DFT results

At the DFT-PBEsol level, the antifluorite Li2O (110) surface (film thickness 11.3 Å) shows an electron affinity of 1.4 eV. According to DFT-r2SCAN, a film with its surfaces parallel to the (001) planes of AuBiTe (about 10 Å thick, orientation given in the ordered crystal's axes, with antimony in place of the outermost bismuth) has an electron affinity of 4.6 eV. According to DFT-PBEsol, the (11-20) surface of CdTiTeO6 (P312) (10.3 Å film) has an electron affinity of 5.6 eV. According to DFT-PBEsol, the (110) surface of SrHN (Cmcm) (12.0 Å film) has an electron affinity of 1.7 eV. According to DFT-HSE06, the (10-10) surface of NaGeSb (P63mc) (3.5 Å film) has an electron affinity of 3.9 eV. At the MS-PBEl level, the (11-20) surface of SnGe4Se2Te3 (R3m) (6.2 Å film) (remark: doubtful: the cell's symmetry or starting geometry may have kept it from a lower structure) shows an electron affinity of 4.2 eV. According to HISS+SOC, the LaBiO3 (010) surface (No. 14) (film thickness 12.7 Å) (remark: doubtful: the cells may differ in a second way, such as a distortion that only some of them made, so their differences needn't come from the stated change) has an electron affinity of 2.1 eV. According to HSE12s+SOC, the HfWSi2C4 (11-20) surface (No. 156) (film thickness 8.0 Å) (remark: doubtful: this k-mesh is coarse for a metal) has an electron affinity of 3.8 eV. At the HSE12 level, the Sc2InAl2N5 (010) surface (No. 44) (film thickness 4.4 Å) shows an electron affinity of 1.8 eV. At the DFT-HSE06 level, the (110) surface of NaAuC2 (P4/mmm) (5.3 Å film) shows an electron affinity of 3.2 eV. According to r²SCAN+D3(BJ)-ATM, the YCuS2 (001) surface (No. 19) (film thickness 6.2 Å) has an electron affinity of 3.9 eV. At the DFT-PBEsol level, the (010) surface of CsCNSe (Pnma) (12.7 Å film) shows an electron affinity of 1.5 eV.